With binary-encounter-Bethe (BEB) theory on G0W0 levels//ωB97X-D3(BJ), we obtain for gaseous In(SiH3) (name: (silyl)indium) (remark: not checked against measurements) a total electron impact ionisation cross-section at 8 eV of 0.210 Å², a total electron impact ionisation cross-section at 10 eV of 1.01 Å², a total electron impact ionisation cross-section at 12 eV of 1.73 Å², a total electron impact ionisation cross-section at 15 eV of 3.58 Å², a total electron impact ionisation cross-section at 20 eV of 5.97 Å² and a total electron impact ionisation cross-section at 30 eV of 8.66 Å².
Calculations on gaseous PbBr (name: lead monobromide) with binary-encounter-Bethe (BEB) theory on G0W0 levels//ωB97X-D3(BJ) (remark: not checked against measurements; too low, as an outer core shell is left out) yield a total electron impact ionisation cross-section at 8 eV of 0.324 Å², a total electron impact ionisation cross-section at 10 eV of 0.891 Å², a total electron impact ionisation cross-section at 12 eV of 2.17 Å², a total electron impact ionisation cross-section at 15 eV of 4.08 Å², a total electron impact ionisation cross-section at 20 eV of 6.45 Å² and a total electron impact ionisation cross-section at 30 eV of 8.90 Å².
With binary-encounter-Bethe (BEB) theory on G0W0 levels//ωB97X-D3(BJ), we obtain for gaseous PhNMe2 (name: N,N-dimethylaniline) (remark: not checked against measurements) a total electron impact ionisation cross-section at 8 eV of 0.134 Å², a total electron impact ionisation cross-section at 10 eV of 0.802 Å², a total electron impact ionisation cross-section at 12 eV of 1.82 Å², a total electron impact ionisation cross-section at 15 eV of 4.08 Å², a total electron impact ionisation cross-section at 20 eV of 8.91 Å² and a total electron impact ionisation cross-section at 30 eV of 16.1 Å².
Calculations on gaseous GaMe(OH2) (name: aqua(methyl)gallium) with binary-encounter-Bethe (BEB) theory on G0W0 levels//ωB97X-D3(BJ) (remark: not checked against measurements) yield a total electron impact ionisation cross-section at 8 eV of 0.234 Å², a total electron impact ionisation cross-section at 10 eV of 0.871 Å², a total electron impact ionisation cross-section at 12 eV of 1.44 Å², a total electron impact ionisation cross-section at 15 eV of 2.60 Å², a total electron impact ionisation cross-section at 20 eV of 4.63 Å² and a total electron impact ionisation cross-section at 30 eV of 7.39 Å².
Calculations on gaseous Cr(C6H6)(CO)3 (name: (benzene)tricarbonylchromium) with binary-encounter-Bethe (BEB) theory on G0W0 levels//ωB97X-D3(BJ) (remark: not checked against measurements) yield a total electron impact ionisation cross-section at 8 eV of 0.315 Å², a total electron impact ionisation cross-section at 10 eV of 1.12 Å², a total electron impact ionisation cross-section at 12 eV of 2.05 Å², a total electron impact ionisation cross-section at 15 eV of 4.07 Å², a total electron impact ionisation cross-section at 20 eV of 9.38 Å² and a total electron impact ionisation cross-section at 30 eV of 17.8 Å².
With binary-encounter-Bethe (BEB) theory on Hartree-Fock orbitals with an ωB97M-V threshold, we obtain for gaseous Ga(NEt2) (name: (diethylamido)gallium) (remark: not checked against measurements) a total electron impact ionisation cross-section at 8 eV of 0.0547 Å² and a total electron impact ionisation cross-section at 10 eV of 0.871 Å².
Calculations on gaseous Ti(OEt)2 (name: diethoxotitanium) with binary-encounter-Bethe (BEB) theory on G0W0 levels//ωB97X-D3(BJ) (remark: not checked against measurements) yield a total electron impact ionisation cross-section at 8 eV of 0.215 Å², a total electron impact ionisation cross-section at 10 eV of 0.579 Å², a total electron impact ionisation cross-section at 12 eV of 1.51 Å², a total electron impact ionisation cross-section at 15 eV of 3.48 Å², a total electron impact ionisation cross-section at 20 eV of 7.70 Å² and a total electron impact ionisation cross-section at 30 eV of 13.8 Å².
With binary-encounter-Bethe (BEB) theory on G0W0 levels//ωB97X-D3(BJ), we obtain for gaseous Cu(acac)(SMe2) (name: (acetylacetonato)(dimethyl sulfide)copper) (remark: not checked against measurements) a total electron impact ionisation cross-section at 8 eV of 0.0812 Å², a total electron impact ionisation cross-section at 10 eV of 0.845 Å², a total electron impact ionisation cross-section at 12 eV of 1.97 Å², a total electron impact ionisation cross-section at 15 eV of 4.51 Å², a total electron impact ionisation cross-section at 20 eV of 10.6 Å² and a total electron impact ionisation cross-section at 30 eV of 19.8 Å².